Computed values

HfZrO4 (space group Pc), Sr on Hf's site next to Y on Hf's site, polar orthorhombic phase, Hf and Zr in alternate (001) planes, charge 0, spin 1/2, about C1 symmetry, nucleus: Zr with 7 O at 2.06 to 2.23 Å, 2.13 Å from the atom with the most spin | DD-PBE0 on HSE06 geometries (remark: a lower, rearranged state exists; the isotropic part is numerically unsure by about 3 MHz; the isotropic part lacks core polarization) | isotropic ⁹¹Zr HFCC 11.4 MHz